formula, case, method, remark, defect correlation energy U_eff [eV]
amorphous InGaZnO4 with one O atom replaced by N, "oxygen position formerly bound to one gallium (1.83 Å) and three indium atoms (2.11, 2.18, 2.27 Å)", HSE06 (relaxed in HSE06), "a learned potential made the glass; not checked against measurements, and a related check on crystals missed; one site in one model", -0.64